DFT results

At the MACE-MPA-0 (machine-learned potential) level, InGaP2 (P3m1) (-2.25% biaxial strain in the (10-10) plane) shows an average volume per atom of 23 Å^3/atom.

At the PBEsol level, In3Au2Sb (No. 160) (-1.5% biaxial strain in the (0001) plane) shows a density of states N(E) averaged over approximately E_F ± 0.2 eV of 0.374 states/eV per atom and a ⟨σ_∥⟩ (tension positive) of -1.012 GPa.

According to HSEsol, GaCuSTe (No. 24) (-2.4% biaxial strain in the (010) plane) has a theoretical direct band gap of 1.172 eV.

According to SevenNet-0+D3(BJ) (machine-learned potential), Zn5S4Se (Imm2) has a ΔE_f of -0.8 eV atom⁻¹.